PET-OMAD-S (machine-learned potential) run on ordered Ta0.5Nb0.5Sb2 (space group No. 10), 1 + 1 superlattice finished: ΔE_f = -0.26 eV per atom
PET-OMat-S (machine-learned potential) run on GaSbSe2Te, 2D sheet (remark: doubtful: it includes the strain energy of another functional's geometry) finished: ΔE_f = -0.26 eV per atom
PET-OMat-S (machine-learned potential) run on MgN2SrZn (space group No. 10), 1 + 1 superlattice finished: shear modulus (VRH average) = 70.27 GPa, VRH-averaged elastic modulus E = 170.7 GPa, VRH Poisson's ratio = 0.215, isotropic aggregate V_P = 6.357 km/s, transverse sound velocity v_t of the polycrystalline aggregate = 3.831 km/s, elastic Debye temperature θ_D = 520.3 K
r2SCAN run on NaNbO3 (space group Amm2) finished: effective mass of electrons = 0.52 m₀
PBE run on ordered PdSi0.5Ge0.5 (space group No. 26), 3 + 3 superlattice (remark: doubtful: it includes the strain energy of another functional's geometry) finished: ΔE_f = -0.48 eV per atom
r2SCAN run on Ge2HfSi2Ti2Zr (space group No. 6), 2 + 2 superlattice finished: V/N = 16.6 Å^3/atom
PET-OMAD-S (machine-learned potential) run on KSnP (space group P63mc) finished: V/N = 28.7 Å^3/atom
vdW-DF2 run on ordered Hf0.5Ti0.5Ge (space group No. 38) (remark: doubtful: this method may have relaxed the cell to another structure than the given one) finished: ΔE_f = -0.23 eV per atom